DFT results

## fcc Pd(110)/orthorhombic LaYO₃(100)
r2SCAN+rVV10 results
shortest distance across the interface: 2.05 angstrom
dipole-induced potential shift at the interface: 1.00 eV

## CuZn(110) on ZrO2(100) (polar orthorhombic hafnia structure)
r2SCAN+rVV10 results
remark: this method failed a lab check: a work of adhesion's change between two substrates
interfacial cleavage energy: 0.94 J m-2
adhesion work (no more than twice the surface energy of the metal): 0.94 J m-2
equilibrium contact angle: 115 °

## tetragonal InBi(001)/orthorhombic TiP₂S₆(110) stack
r2SCAN+rVV10 with HSE06 band edges results
remark: this method failed a lab check: a barrier's change between two metals on one substrate
electron injection barrier: 0.57 eV
hole injection barrier: 1.75 eV

## B in place of Si at the interface of NiSi(101) on Si(111), 1.95×10¹⁴ per cm²
HSE06 results
remark: an idealized interface; the same calculation in r2SCAN failed its lab check
relative energy E_rel on an interior Si lattice site (main interface site taken as zero): 0.84 eV
energy for Si-site substitution in the third atomic layer of Si with respect to the main interfacial site: 0.48 eV
energy on the substitutional site in the first atomic layer of Si relative to the main interface site: 0.00 eV
E_rel (Si site, NiSi interior, main interface site = 0): 1.23 eV

## Ga₂AsP(001) covered by TiPt₈
r2SCAN with HSE06 band edges results
remark: this method failed its lab check
electron injection barrier: 1.19 eV
hole injection barrier: 0.62 eV

## AlN(101̄0) covered by TaSi₂
r2SCAN with HSE06 band edges results
remark: this method failed its lab check
electron injection barrier: 2.09 eV
hole injection barrier: 3.52 eV

## P213 RhSi(100) on Ia-3 In2O3(100)
r2SCAN+rVV10 results
shortest distance across the interface: 1.62 angstrom

## tetragonal AlInP₂(112) [zincblende (110)]/cubic In₂O₃(110)
r2SCAN+rVV10 results
work of separation (WoS): 1.31 J m-2
shortest distance across the interface: 1.62 angstrom
dipole-induced potential shift at the interface: 0.36 eV